Computed values

rhombohedral Sr7Sn(BO3)6 in R-3, no. 148 was studied in r2SCAN meta-GGA, where its net magnetic moment μ equals 0.0 μ_B/atom. monoclinic sodium hexafluoroantimonate(V) in P2_1/c, no. 14 was studied in r2SCAN meta-GGA, where its net magnetic moment μ equals 0.0 μ_B/atom. trigonal bismuth rhodium ruthenium oxide BiRhRuO6 in P312, no. 149 was studied in r2SCAN+rVV10, where its net magnetic moment μ equals 0.2 μ_B/atom. Within r2SCAN+rVV10, orthorhombic cesium magnesium telluride Cs2Mg3Te4 in Ibam, no. 72 is found to have a net magnetic moment μ of 0.0 μ_B/atom. Within r2SCAN+U, orthorhombic lanthanum terbium titanium oxide La2TbTiO6 in Pmc2_1, no. 26 (remark: 4f moments left out) is found to have a net magnetic moment μ of 0.0 μ_B/atom. orthorhombic Sc6MnNi intermetallic in Aea2, no. 41 was studied in r2SCAN meta-GGA, where its net magnetic moment μ equals 0.0 μ_B/atom. monoclinic ZnGe2P2 in P2, no. 3 was studied in r2SCAN+rVV10, where its net magnetic moment μ equals 0.0 μ_B/atom. hexagonal ordered Zr0.5Ti1.5NbMn6 in P-62m, no. 189 was studied in r2SCAN meta-GGA, where its net magnetic moment μ equals 0.0 μ_B/atom. Within r2SCAN+U, CrWF6 in R32 is found to have a net magnetic moment μ of 0.0 μ_B/atom. Within r2SCAN meta-GGA, orthorhombic Hf5Nb3 intermetallic in Pmmn, no. 59 is found to have a net magnetic moment μ of 0.0 μ_B/atom. Within r2SCAN meta-GGA, NaBiO2 in C2/c is found to have a net magnetic moment μ of 0.0 μ_B/atom. ScCr2As2 in Pnma was studied in r2SCAN+rVV10, where its net magnetic moment μ equals 0.0 μ_B/atom. Within r2SCAN+U, orthorhombic strontium copper iron oxide Sr2Cu3FeO5 in Cmcm, no. 63 is found to have a net magnetic moment μ of 0.0 μ_B/atom. Within r2SCAN meta-GGA, W9C in P1 is found to have a net magnetic moment μ of 0.0 μ_B/atom. orthorhombic iron aluminum iridium oxide Fe2AlIrO6 in Pnnm, no. 58 was studied in r2SCAN meta-GGA, where its net magnetic moment μ equals 0.0 μ_B/atom. Within r2SCAN meta-GGA, monoclinic magnesium tantalum oxide Mg2TaO4 in Cc, no. 9 is found to have a net magnetic moment μ of 0.0 μ_B/atom. tetragonal cesium nickel oxide CsNiO2 in P4_12_12, no. 92 was studied in HSE06 hybrid DFT, where its net magnetic moment μ equals 0.0 μ_B/atom. orthorhombic calcium vanadium oxide Ca3V2O7 in Cmc2_1, no. 36 was studied in r2SCAN+U, where its net magnetic moment μ equals 0.0 μ_B/atom. trigonal bismuth copper selenide Bi2Cu2Se5 in P-3m1, no. 164 was studied in r2SCAN+rVV10, where its net magnetic moment μ equals 0.0 μ_B/atom. Within r2SCAN meta-GGA, orthorhombic cobalt palladium silicide CoPd17Si9 in Amm2, no. 38 (remark: the magnetic order is undecided) is found to have a net magnetic moment μ of 0.1 μ_B/atom. hexagonal rhenium iron boride ReFe6B3 in P6_3mc, no. 186 was studied in r2SCAN meta-GGA, where its net magnetic moment μ equals 1.4 μ_B/atom. Mn3O2Te in Ibam was studied in r2SCAN meta-GGA, where its net magnetic moment μ equals 0.0 μ_B/atom. Within r2SCAN meta-GGA, Cu5InO4 in P-1 (remark: the magnetic order is undecided) is found to have a net magnetic moment μ of 0.0 μ_B/atom. Within r2SCAN meta-GGA, cubic ScNb2Pd intermetallic in F-43m, no. 216 is found to have a net magnetic moment μ of 0.0 μ_B/atom. Within r2SCAN meta-GGA, orthorhombic zirconium ruthenium oxide ZrRu2O6 in Pnnm, no. 58 is found to have a net magnetic moment μ of 0.0 μ_B/atom. BeAl2SnN4 in Pmn21 was studied in r2SCAN+rVV10, where its net magnetic moment μ equals 0.0 μ_B/atom. Within r2SCAN+rVV10, trigonal GeCF in P-3m1, no. 164 is found to have a net magnetic moment μ of 0.0 μ_B/atom. orthorhombic strontium tin selenide SrSn2Se5 in Pccn, no. 56 was studied in r2SCAN+rVV10, where its net magnetic moment μ equals 0.0 μ_B/atom. orthorhombic trititanium tetranitride in Cmcm, no. 63 was studied in r2SCAN meta-GGA, where its net magnetic moment μ equals 0.0 μ_B/atom. Within r2SCAN+rVV10, monoclinic CuGaGeP3 in P2_1/c, no. 14 is found to have a net magnetic moment μ of 0.0 μ_B/atom. monoclinic zirconium(IV) oxynitrate in P2_1/m, no. 11 was studied in r2SCAN+rVV10, where its net magnetic moment μ equals 0.0 μ_B/atom. Within r2SCAN+U, orthorhombic copper tungsten oxide Cu3WO5 in Pmma, no. 51 is found to have a net magnetic moment μ of 0.0 μ_B/atom.